Computed values

DyNa2O6Re (space group P2_1/c, no. 14) was studied in DFT (r2SCAN), where its density equals 6.50 g/cm^3.

Within r²SCAN+rVV10, BaW3ReN5 (space group P4mm) is found to have a density of 11.90 g/cm^3, an E_hull (compound itself excluded from the hull) of 104 meV/atom, a cohesive energy per atom of 6.53 eV per atom and a density of states at the Fermi energy of 0.22 per eV per atom.

Within r²SCAN+rVV10, trigonal As2Mg3 is found to have a density of 3.52 g/cm^3, an E_hull (compound itself excluded from the hull) of 20 meV/atom and a cohesive energy per atom of 3.07 eV per atom. When As2Mg3 (phase not stated) is measured, the density is 3.148 g/cm³ (298 K, cubic).

Within DFT (r2SCAN), Cs2NiO12W3 (space group R32, no. 155) is found to have a density of 6.84 g/cm^3, an E_hull (compound itself excluded from the hull) of 50 meV/atom and a cohesive energy per atom of 5.66 eV per atom.